Simulation summary

SiO2 on pseudomorphic Si0.75Ge0.25(001) with the in-plane lattice constant of Si, Si dangling bond (backed by two Si and one Ge, a centre of the Pb family) with added SH near the interface, 0.9 Å deep in Si0.75Ge0.25, measured from interface 1 by HISS (remark: one site in one model; shallow levels aren't counted; a lower structure may be missing; its depth differs with its charge) => stable charge across the gap of Si0.75Ge0.25 0.00 e